Computed values

According to r2SCAN, the (041) surface of SmGaSb2 (C2221) has a surface energy of 0.73 J/m2.